Calculated properties

Compound & System & Theory & Remark & Result \\
\hline
interstitial O in amorphous Ga-Zn oxide (Ga:Zn = 1:1) & at a site where it rests at charge 0 as a peroxide ion, with O bonded to Ga at 1.92 Å, Ga at 1.93 Å, and O bonded to Zn at 2.04 Å, Zn at 2.13 Å, Fermi level at the conduction band minimum, against ½O2 & HSE06 (relaxed in HSE06) & a learned potential made the glass; not checked against measurements, and a related check on crystals missed; one site in one model; may include the glass's own relaxation; includes a lasting rearrangement of the glass & formation energy (charge -2) -1.89 eV \\
hydroxylated m-HfO$_{2}$($\bar{1}$11) with terminal and bridging OH coverages of 2.3 and 2.3 nm⁻² & I atom (bonded to Hf of the surface) of intact adsorbed SiI4, at a coverage of 0.76/nm² & PBEsol ΔSCF on r²SCAN+rVV10 geometries & not checked against measurements; partly dissociated, with a bond stretched by over 18%; at best metastable, as a reacted form is lower & core-level I 3d5/2 binding-energy shift (relative to I bonded to Si in gaseous SiI4) -2.42 eV \\